Computed values

Q: What does DFT-r2SCAN give for La migration by the vacancy mechanism in TiAl3 in I4/mmm (on Al's site, paired with a vacancy of Al)?
A: The transition-state lanthanum magnetic moment is 0.0 Bohr magnetons, the defect relaxation volume in the saddle-point configuration is 17.2 Å³, the shortest La-Ti interatomic distance at the saddle point is 2.72 angstrom and the shortest La-Al interatomic distance at the saddle point is 2.85 angstrom.